At the DFT-HSE06 level, a Sn-on-Sb substitution in orthorhombic As2GaIn3Sb2 (Pmm2, no. 25) (1-in-8 replacement) shows a calculated gap between filled and empty levels of 0.000 eV. At the WC level, an Au-on-Zr substitution in monoclinic O2Zr (1-in-8 replacement) shows a calculated gap between filled and empty levels of 0.304 eV. According to DFT (LDA), a neutral Sb vacancy (site 1 of 3) in Ga8AsSb7 (P2) (32-atom cell) has a calculated gap between filled and empty levels of 0.000 eV. At the DFT-r2SCAN level, a neutral Sc-on-Rh antisite defect in cubic RhScZn4 (F-43m, no. 216) (cell size N_atoms = 24) shows a calculated gap between filled and empty levels of 0.000 eV. At the MS1 level, a neutral P vacancy in orthorhombic AsP2Rb2 (Fmmm, no. 69) (cell size N_atoms = 30) shows a calculated gap between filled and empty levels of 0.338 eV. According to SCAN+rVV10, triclinic As7B2Ga2In4N (P1, no. 1) (short dopant–dopant distance) has a calculated gap between filled and empty levels of 0.000 eV. At the DFT-HSE06 level, a Sn-on-Mg substitution in rocksaline MgMoN2 (1-in-8 replacement) shows a calculated gap between filled and empty levels of 0.000 eV. At the rVV10 level, tetragonal HfTiZn2 (P4/mmm, no. 123) shows a calculated gap between filled and empty levels of 0.000 eV. According to rVV10, trigonal Se10Sn4Ti (P-3m1, no. 164) has a calculated gap between filled and empty levels of 0.000 eV. At the DFT-PBEsol level, a neutral F vacancy (next to 1 Cr) in orthorhombic Ag2CrF8Ga (Cmmm, no. 65) (cell size N_atoms = 24) shows a calculated gap between filled and empty levels of 0.000 eV. According to PBE0, a Ti-on-Ga substitution in tetragonal GaLiSe4Zn2 (I-42m, no. 121) (1-in-4 replacement) has a calculated gap between filled and empty levels of 2.693 eV, a net spin moment of the cell of 1 μB and a largest spin moment on one atom of 0.881 μB. According to DFT-HSE06, a Ca-on-La substitution in orthorhombic KLaO6Ti2 (Imm2, no. 44) (1-in-4 replacement) has a calculated gap between filled and empty levels of 0.000 eV. At the DFT (LDA) level, a neutral Si-on-Sn antisite (next to 2 Si and 2 Sn) in SnSi2 (P2/m) (24-atom cell) shows a calculated gap between filled and empty levels of 0.038 eV. At the DFT-r2SCAN level, a neutral interstitial Li atom in monoclinic Ba2S4Si (P21/m, no. 11) (cell size N_atoms = 28) shows a calculated gap between filled and empty levels of 0.000 eV. At the MN15-L level, an Al-on-In substitution in tetragonal Cl4CuIn (I-4, no. 82) (doped with 20% aluminum) shows a calculated gap between filled and empty levels of 1.549 eV. At the HISS level, a Bi-on-W substitution (site 1 of 4) in orthorhombic Se3TeW2 (Pmm2, no. 25) (1-in-8 replacement) shows a calculated gap between filled and empty levels of 0.000 eV, a net spin moment of the cell of 1 μB and a largest spin moment on one atom of 0.540 μB. At the TM level, a neutral P-on-Al antisite defect (site 2 of 2) in rhombohedral Al2Ga6P5Sb3 (R3m, no. 160) (cell size N_atoms = 48) shows a calculated gap between filled and empty levels of 0.000 eV. At the MS1 level, cubic Ru3Sn7 (Im-3m, no. 229) shows a calculated gap between filled and empty levels of 0.000 eV. At the DFT-HSE06 level, a Ta-on-W substitution in triclinic CuO4W (1-in-4 replacement) (remark: not the ground state) shows a calculated gap between filled and empty levels of 1.282 eV, a net spin moment of the cell of 3 μB and a largest spin moment on one atom of 0.780 μB. According to vdW-DF3-opt2, Si (Ia-3) has a calculated gap between filled and empty levels of 0.000 eV. According to r2SCAN+SOC, a Re-on-Zn substitution in cubic SZn (doped with 25% rhenium) (remark: doubtful: the moment doesn't fit the electron count, so bands are partly filled on this k-mesh) has a calculated gap between filled and empty levels of 0.000 eV. At the DFT-HSE06 level, a neutral Ge vacancy (site 3 of 7) in triclinic GeSi (P1, no. 1) (cell size N_atoms = 28) (remark: doubtful: the k-mesh, or the interpolation on it, may be too coarse) shows a calculated gap between filled and empty levels of 0.000 eV, a net spin moment of the cell of 0.500 μB and a largest spin moment on one atom of 0.102 μB. According to DFT-HSE06, a neutral Cd vacancy (site 1 of 6) in rhombohedral Cd6HgS3Te4 (R3m, no. 160) (cell size N_atoms = 42) (remark: doubtful: the moment doesn't fit the electron count, so bands are partly filled on this k-mesh) has a calculated gap between filled and empty levels of 0.000 eV, a net spin moment of the cell of 0.996 μB and a largest spin moment on one atom of 0.126 μB. At the DFT (LDA) level, a P-on-S substitution in orthorhombic Cu2GeS2Te (Imm2, no. 44) (1-in-10 replacement) shows a calculated gap between filled and empty levels of 0.000 eV.